Simulation summary

With PBEsol, we obtain for Mo3W2Ru (P4/mmm) a (ρλ)_ab of 7.315 10⁻¹⁶ Ω m², a ρλ figure of merit for c-axis transport of 10.65 10⁻¹⁶ Ω m², a VRH Poisson's ratio of 0.327, a speed of sound (longitudinal, polycrystalline) of 5.721 km s⁻¹, a transverse elastic wave velocity in the polycrystal of 2.902 km s⁻¹ and an elastic Debye temperature θ<sub>D</sub> of 390.8 K.

Calculations on Mo<sub>2</sub>Rh intermetallic (I4/mmm) with r²SCAN+SOC yield a (ρλ)_ab of 8.661 10⁻¹⁶ Ω m² and a ρλ figure of merit for c-axis transport of 12.02 10⁻¹⁶ Ω m².

Calculations on PtAu<sub>2</sub> intermetallic (P-3m1) with PBEsol yield a (ρλ)_ab of 8.195 10⁻¹⁶ Ω m² and a ρλ figure of merit for c-axis transport of 11.10 10⁻¹⁶ Ω m².

With optPBE-vdW, we obtain for body-centered cubic K (-1% isotropic strain within the (001) plane) a (ρλ)_ab of 21.78 10⁻¹⁶ Ω m², a ρλ figure of merit for c-axis transport of 21.87 10⁻¹⁶ Ω m², a strain-induced change in total energy of 0.191 meV atom⁻¹ and a mean in-plane stress (negative in compression) of -0.030 GPa.

Calculations on fluorite-type PtGa<sub>2</sub> (under uniaxial strain of +1% in the [001] direction) with r2SCAN yield a (ρλ)_ab of 8.254 10⁻¹⁶ Ω m², a ρλ figure of merit for c-axis transport of 7.810 10⁻¹⁶ Ω m², a strain-induced change in total energy of 0.173 meV atom⁻¹ and a uniaxial stress σ (positive in tension) of 0.366 GPa.

With vdW-DF2, we obtain for RuNiSi2 (P4mm) a (ρλ)_ab of 21.13 10⁻¹⁶ Ω m² and a ρλ figure of merit for c-axis transport of 12.87 10⁻¹⁶ Ω m².

Calculations on BaCaMg intermetallic (I4mm) (same cell size and shape as BaCaZn) with PBEsol yield a (ρλ)_ab of 14.82 10⁻¹⁶ Ω m² and a ρλ figure of merit for c-axis transport of 21.32 10⁻¹⁶ Ω m².

With r2SCAN, we obtain for MoPd2 (I4/mmm) (on the lattice of TaPd2) a (ρλ)_ab of 20.77 10⁻¹⁶ Ω m² and a ρλ figure of merit for c-axis transport of 15.21 10⁻¹⁶ Ω m².